Calculated properties

Ni2GaGe in P21, monoclinic by r²SCAN -> average volume per atom 12.4 Å3/atom
KSrPuCl6 in P-31c, trigonal by r²SCAN+rVV10 -> average volume per atom 32.6 Å3/atom
Y6CuAg5 in Immm, orthorhombic by r²SCAN -> average volume per atom 23.3 Å3/atom
Ca2MgCu3 in R-3m, rhombohedral by r²SCAN -> average volume per atom 19.3 Å3/atom
HfMoNi6 in P-6m2 by r²SCAN -> average volume per atom 12.1 Å3/atom
BaCaNiF7 in P21/c, monoclinic by r²SCAN+U -> average volume per atom 14.0 Å3/atom
CsRb2AsBr6 in P21/c, monoclinic by r²SCAN+rVV10 -> average volume per atom 37.5 Å3/atom
KTlCu2F6 in I422, tetragonal by r²SCAN+U -> average volume per atom 13.8 Å3/atom
ScRuGa in P-62m, hexagonal by r²SCAN -> average volume per atom 16.4 Å3/atom
Ir2O2F3 in C2/c, monoclinic by r²SCAN -> average volume per atom 11.3 Å3/atom
K3NaAg2Sb2 in Pm, monoclinic by r²SCAN+rVV10 -> average volume per atom 31.5 Å3/atom
V6WRh in Cmmm, orthorhombic by r²SCAN -> average volume per atom 13.5 Å3/atom
Y3Fe6Co2Ni in R-3m, rhombohedral by r²SCAN -> average volume per atom 15.5 Å3/atom
Ti6RuSi2 in P-62m, hexagonal by r²SCAN -> average volume per atom 15.7 Å3/atom
SrPb2CdF8 in Pmmm by r²SCAN -> average volume per atom 15.9 Å3/atom
Co2NpBr8 in C2/m, monoclinic by r²SCAN+U+rVV10 -> average volume per atom 31.3 Å3/atom
CsCu2TcBr8 in C2/m, monoclinic by r²SCAN+U+rVV10 -> average volume per atom 29.4 Å3/atom
Sr3Bi2V3O14 in P-1, triclinic by r²SCAN -> average volume per atom 14.6 Å3/atom
CsVSe2S in P-1, triclinic by r²SCAN+rVV10 -> average volume per atom 28.6 Å3/atom
cesium zinc trifluoride in P63/mmc, hexagonal by r²SCAN -> average volume per atom 17.9 Å3/atom
RbKCuF4 in Cmcm, orthorhombic by r²SCAN -> average volume per atom 16.0 Å3/atom
CuZnGa in Pnma, orthorhombic by r²SCAN -> average volume per atom 14.9 Å3/atom
Zr5Mo in P4/mmm by r²SCAN -> average volume per atom 21.8 Å3/atom
La5Si2Bi2 in Cmce, orthorhombic by r²SCAN+rVV10 -> average volume per atom 30.9 Å3/atom